formula	space group	case	experimental value	functional	remark	result
SnPo	F-43m	(110) surface, 12.7 Å film	-	r²SCAN	-	average distance from each atom to its closest neighbor 3.061 Å; slab thickness between the outermost nuclei 9.385 Å; minimum atomic pair distance r_min 3.018 Å
cubic antiperovskite Ca3GeO	Pm-3m	As substituting for O, 1 in 7	-	LDA	doubtful: it includes the strain energy of another functional's geometry	energy of substitution 7.73 eV
titanium disilicide	P3212, No. 153	Pb_Si center, 1 in 18	-	PET-OMat-S (machine-learned potential)	-	energy of substitution 2.44 eV
InZnHf4C2	P-6m2, No. 187	-	-	r²SCAN	-	volume per atom 17.0 A^3/atom
AlPd2Ba	Pmmn, No. 59	-	-	r²SCAN	-	density of states N(E) averaged over approximately EF ± 0.2 eV 0.345 states/eV per atom
Al5Cu(101) slab	P4/mmm, No. 123	10.9 Å film	-	HISS	doubtful	density of states N(E) averaged over approximately EF ± 0.2 eV 0.360 states/eV per atom
cubic niobium-tin	-	Cr_Nb center, 1 in 24	-	GGA-PBEsol	-	density of states N(E) averaged over approximately EF ± 0.4 eV 1.133 states/eV per atom; spin polarisation near the Fermi level -5.17 %
PrKO2	R-3m, No. 166	-	-	MGGAC	-	density of states N(E) averaged over approximately EF ± 0.2 eV 1.592 states/eV per atom; ⟨vF⟩ 0.514 10⁵ m/s; spin polarisation near the Fermi level 100 %; largest local spin magnetic moment μ_spin 1.890 Bohr magnetons
Cu7Ni2	P-31m, No. 162	V_Ni^{×} center, 27-atom cell, Ni-rich	-	HSE	doubtful: it includes the strain energy of another functional's geometry	formation energy 0.91 eV
YSeO3F	P21/c	(001) surface, 10.6 Å film	-	vdW-DF3-opt2	doubtful: it includes the strain energy of another functional's geometry	surface energy 0.70 J/m^2
Hg4CdZnS2Se4	Cm, No. 8	-	-	N12	-	volume per atom 26.8 A^3/atom
Al2S3	-	Zn substituting for Al (6-fold site) in a sheet, 1 in 8	-	EV93	-	theoretical largest gap near EF 3.053 eV; theoretical energy of the lowest unoccupied state relative to the highest occupied state 0.057 eV
La2Ru2GeSi	P4mm	-	-	AM05	-	density of states N(E) averaged over approximately EF ± 0.4 eV 0.697 states/eV per atom
AgPt4	R-3m, No. 166	-	-	GGA-PBEsol	-	volume per atom 15.3 A^3/atom
Bi5GaBa2	I4mm, No. 107	V_Ga^{×} center, 32-atom cell, from the pure elements	-	GGA-PBEsol	-	formation energy 0.20 eV
Ga3Ag8Ba3	P-1, No. 2	La_Ba center (17-fold site), 1 in 6	-	r²SCAN	-	density of states N(E) averaged over approximately EF ± 0.4 eV 0.474 states/eV per atom
Sn2Hf3S3Se7	P3m1, No. 156	Cl_S center (site 2 of 3), 1 in 9	-	r2SCAN+D3(BJ)	-	energy of substitution 0.17 eV
PdRuSi4	R-3m, No. 166	V_Ru^{×} center, 24-atom cell	-	r²SCAN	-	average displacement of first-nearest-neighbor atoms away from the defect site -0.182 Å; largest host-atom relaxation distance 1.422 Å
Pd3Pt4TiSi8	Pm, No. 6	Ga_Pt center (site 3 of 4), 1 in 8	-	TM	-	density of states N(E) averaged over approximately EF ± 0.4 eV 0.372 states/eV per atom
H-phase AlTi2N	-	As_Al center, 1 in 8	-	LDA	-	density of states N(E) averaged over approximately EF ± 0.4 eV 0.449 states/eV per atom
β-tellurium trioxide	-	Ru_Te center, 1 in 8	-	HSE	doubtful: it includes the strain energy of another functional's geometry	energy of substitution 2.05 eV
Cs3RbS2	P-4m2	-	-	HSE	-	cell length a 5.713 Å; lattice constant c 8.078 Å
Ga3PSb2	Pmm2, No. 25	Zn_Ga center (site 2 of 4), 1 in 12	-	HSE	-	theoretical largest gap near EF 0.727 eV; theoretical energy of the lowest unoccupied state relative to the highest occupied state 0.000 eV
LiNbO3-type zinc metastannate	-	Au_Sn center, 1 in 8	undoped ZnSnO3 (R3c): band gap = 3.4 eV	HSE	doubtful: the run may have ended in a false, metastable or unconverged electronic or spin state	theoretical largest gap near EF 2.058 eV; theoretical energy of the lowest unoccupied state relative to the highest occupied state 0.000 eV
bismuth sulfide(0001) slab	R-3c, No. 167	9.3 Å film	Bi2S3 (Pnma): smallest direct gap = 1.7 eV (electrodeposited film)	r2SCAN+D4	-	theoretical minimum direct band gap 1.455 eV
Mg3Y3Au2Cu	P31m	neutral Mg-on-Y antisite, 27-atom cell, from the pure elements	-	r²SCAN	-	formation energy 0.87 eV
HgCd2Te3	Cm, No. 8	-	-	r²SCAN	-	cell length a 17.18 Å; b 4.643 Å; lattice constant c 11.05 Å
half-Heusler IrTiAs(110) slab	-	10.4 Å film	-	HISS+SOC	-	CBM depth below vacuum 3.92 eV
W2Nb	P-3m1, No. 164	V_W^{×} center (next to 3 Nb and 5 W), 36-atom cell	-	r²SCAN	-	average displacement of first-nearest-neighbor atoms away from the defect site -0.041 Å; largest host-atom relaxation distance 0.100 Å
PtOF2	Pca21	-	-	GAM	doubtful: it includes the strain energy of another functional's geometry	ΔHf -0.79 eV atom⁻¹
Al2Ga2NP3(11-20) slab	R3m, No. 160	7.3 Å film	-	r2SCAN+D3(BJ)	-	CBM depth below vacuum 3.82 eV
ReOF2	C2/m, No. 12	freestanding sheet, 2 layers	-	HSE	doubtful	WF 7.33 eV